C12H14N4O6Hg (#2); r2SCAN+D3(BJ) (remark: doubtful); m_h* (harmonic average over directions) 3.340 m0
Sc2CuGeO5 (P3m1); PBEsol+DMFT; max. long-lived d moment (PM state) 0.005 Bohr magnetons; maximum instantaneous local moment of a d shell 0.205 Bohr magnetons; quasi-particle mass in units of the bare band mass 1.000
ordered Ta0.5Nb0.5W (#47); r2SCAN meta-GGA; atomic volume 16.8 Å3/atom
Cu3Ag (I4/mmm); AM05; atomic volume 12.7 Å3/atom